Simulation summary

## vertical PtTe₂/MoSeTe heterostructure of monolayers
r2SCAN+rVV10 results
interlayer binding energy per unit area: 15.5 meV/Å^2
vertical distance between the layers: 3.85 angstrom
interface dipole: 0.133 eV

## vertical BN/HfNCl heterostructure of monolayers
r2SCAN+rVV10 results
interlayer binding energy per unit area: 15.0 meV/Å^2
vertical distance between the layers: 3.38 angstrom
interface dipole: -0.0197 eV